1. KIrS2 (#164): hybrid DFT (HSE06) conduction-band effective mass 0.43 mₑ
2. Ba3Lu4O9 (#155): DFT-PBEsol conduction-band effective mass 0.48 mₑ
3. In5P3As2 (I-4m2): TASK conduction-band effective mass 0.08 mₑ
4. ordered Sr0.5Ca0.5O2 (#5): DFT-PBEsol conduction-band effective mass 1.15 mₑ
5. K2CdSnS4 (#82): DFT (r2SCAN) conduction-band effective mass 0.37 mₑ
6. Ge2SnS2Se (#156): DFT (r2SCAN) (remark: doubtful: it relaxed to a cell whose proportions differ from the given one's by over 8%) conduction-band effective mass 0.23 mₑ
7. Sr3La2O6 (#139): r2SCAN+D3(BJ)-ATM conduction-band effective mass 0.42 mₑ
8. Cu2ZnSiO4 (#12): vdW-DF conduction-band effective mass 0.47 mₑ
9. LiBSnO4 (#82): DFT-PBEsol conduction-band effective mass 0.54 mₑ
10. Cd2HgAsI3 (#6): PBEsol+D3(BJ) conduction-band effective mass 0.15 mₑ
11. LuWN3 (#161): DFT-PBEsol conduction-band effective mass 0.52 mₑ
12. Ir4As4Se3S (R3): SCAN+rVV10 conduction-band effective mass 0.57 mₑ
13. BaPbF2Br2 (P4mm): revTPSS conduction-band effective mass 0.40 mₑ
14. NaBa2AgBr6 (#146): rev-vdW-DF2 (remark: doubtful: it relaxed to a cell whose proportions differ from the given one's by over 8%) conduction-band effective mass 0.33 mₑ
15. ordered Mg0.75Hg0.25S (#215): EV93 conduction-band effective mass 0.27 mₑ
16. Rb2SrCdAs2 (#115): MN15-L conduction-band effective mass 0.12 mₑ